With rev-vdW-DF2, we obtain for the reaction Ru(C6H6)(chd)* → Ru(C6H6)* + chd* on Ru(0001) precovered with 10.1 H per nm² (1.59 nm² cell, chd: 1,3-cyclohexadiene) (remark: this method missed its lab check on clean surfaces' barriers; the search may have missed a lower arrangement of the layer; only an estimate, as no saddle converged) a transition-state energy relative to the adsorbed reactant of 5.40 eV and an apparent activation barrier, referenced to the gas-phase reactant of 3.96 eV.
Calculations on the reaction SiClCH3* → SiCH3* + Cl* on Mo(110) with r²SCAN+rVV10//rev-vdW-DF2 (remark: the same calculation in rev-vdW-DF2 missed its lab check; the saddle is mainly another motion than the bond's breaking) yield a transition-state energy relative to the adsorbed reactant of 0.04 eV.
Calculations on the reaction BH2Cl* → BH2* + Cl* on Rh(211) with RPBE//rev-vdW-DF2 yield a transition-state energy relative to the adsorbed reactant of 0.26 eV and an apparent activation barrier, referenced to the gas-phase reactant of -1.34 eV.
With rev-vdW-DF2, we obtain for the reaction CH3CH* → CH3C* + H* on Ir(111) (remark: this method missed its lab check; the saddle is mainly another motion than the bond's breaking) a transition-state energy relative to the adsorbed reactant of 0.02 eV.